{"formula": "Si", "sg": "Fd-3m", "case": "knocked-on silicon atom, 144-atom simulation box at 0 K, one trajectory at recoil energy 17.2 eV, 4 bonded Si neighbours, knock-on along [1 0.31 -0.38] at 56° to the direction towards one of them, Si atom 4.5 Å forward along the recoil axis and 0.2 Å off it", "xc": "r2SCAN molecular dynamics", "remark": "from the last frame, without relaxing", "residual Si vacancy count": 1, "residual misplaced atom count (interstitial, shifted or anti-site)": 2, "like-atom replacement count": 1, "distance between the initial and final positions of the primary knock-on atom (PKA) [Å]": 4.3}